1. clean Pt(111) single-crystal surface, ordered monolayer of the phosphonic acid C11H26NO3P (R-PO(OH)2 → RPO3H* + ½ H2, R = 11-aminoundecyl): optB88-vdW on rev-vdW-DF2 geometries (remark: not checked against measurements; a small difference, which magnifies errors) grafting energy per additional molecule between grafting densities of 3.75 and 4.28 nm⁻² (negative = favourable) -1.7 eV
2. bare β-Ga₂O₃(010), ordered monolayer of the sulfonic acid C8H18O3S (R-SO3H → RSO3* + H*, R = octyl, H* on a surface anion): r2SCAN+rVV10 on rev-vdW-DF2 geometries (remark: not checked against measurements; the uncoated surface has a lower, rebuilt form; a small difference, which magnifies errors) grafting energy per additional molecule between grafting densities of 1.46 and 2.91 nm⁻² (negative = favourable) -3.0 eV, grafting energy per additional molecule between grafting densities of 2.91 and 4.37 nm⁻² (negative = favourable) -3.2 eV